Formula	System	Theory	Remark	Ti 2p3/2 core-electron binding energy (CEBE) from E_F on a scale anchored to one measured line [eV]
pristine (001) facet of C54-type TiSi2	surface Ti atom (bonded to H and 8 Si; level with the adsorbate-free surface's top heavy atom) beside reacted SiHMe3 (split into C3H9Si (on Si and Ti) and H (on Si and Ti)), 0.64 nm⁻² coverage	RPBE ΔSCF on r2SCAN+rVV10 geometries	its lab check passed, but had no case like this; the thin slab distorts; the surface is metastable, as it has a lower form; its calibration, in a metal, may not carry over; other products may be lower	453.84
bare TiN(100)	surface Ti atom (bonded to 5 N, and to Sn of the adsorbate; 0.1 Å below the adsorbate-free surface's top heavy atom) beside reacted Sn(NMe2)4 (split into C6H18N3Sn (on Ti) and C2H6N (on Ti)), coverage 0.86 per nm²	r2SCAN ΔSCF on r2SCAN+rVV10 geometries	its lab check passed, but had no case like this; its calibration, in a metal, may not carry over; other products may be lower	454.70